Simulation summary

CuTa2O6 (Immm), Sn substituting for Ta, 1 in 8 by PBEsol → ΔE_sub 5.60 eV
(010) Ta5W surface (Cmmm, orthorhombic), 20.8 Å film by BEEF-vdW → D(E) averaged from about 0.2 eV below to about 0.2 eV above EF 1.165 states/eV per atom
Cd4SnS4Se (R3m, rhombohedral), point defect Cd_S^{×} (site 1 of 4), 30-atom cell, from the pure elements by PBEsol (remark: doubtful: it relaxed to a cell whose proportions differ from the given one's by over 8%) → E_f 2.85 eV
Na3NbS2Se2 (Fmm2, orthorhombic), point defect Bi_Se, 1 in 8 by HSE06 (remark: doubtful) → calculated largest Eg near the Fermi energy 0.758 eV
HfRu2FeC (P4/mmm, tetragonal), point defect Vac_Ru^{×}, 30-atom cell by r2SCAN → D(E) averaged from about 0.4 eV below to about 0.4 eV above EF 0.457 states/eV per atom, DOS spin polarization near EF -8.30 %, total spin moment ms of the cell 4.766 μB, highest spin moment of any atom 1.497 μB
(100) Ga4AlSb5 surface (I-4m2, tetragonal), 4.3 Å film by HISS → calculated energy band gap 1.76 eV; vs experiment: Al0.2Ga0.8Sb (alloy, F-43m): band gap 0.94 eV (300 K, cast ingot, p-type 8.6e17 to 2.8e18 cm-3, optical)
(010) MoBiO4 surface (Pnc2, orthorhombic), 5.4 Å film by LDA → D(E) averaged from about 0.2 eV below to about 0.2 eV above EF 0.479 states/eV per atom, highest spin moment of any atom 0.000 μB
Cs2BeO2 (C2/m, monoclinic), point defect Vac_Cs^{×} (5-fold site), 30-atom cell by PBEsol → total spin moment ms of the cell 1 μB, highest spin moment of any atom 0.164 μB
(010) Zr2IrZn surface (P21/m, monoclinic), 6.5 Å film by SG4 (remark: doubtful: it includes the strain energy of another functional's geometry) → specific surface energy 2.04 J/m^2
Rb4SeTe (R-3m, rhombohedral) by TM (remark: doubtful: it includes the strain energy of another functional's geometry) → E_form -1.05 eV per atom
Ba2CuWO6 (I4/mmm, tetragonal), point defect Vac_O^{×} (5-fold site), 30-atom cell by PBEsol → D(E) averaged from about 0.4 eV below to about 0.4 eV above EF 0.197 states/eV per atom, total spin moment ms of the cell 0.019 μB, highest spin moment of any atom 0.347 μB
ZrWN2 (P-6m2, hexagonal), point defect N_i^{×}, 32-atom cell by r2SCAN → largest displacement magnitude among host-lattice atoms 1.331 Å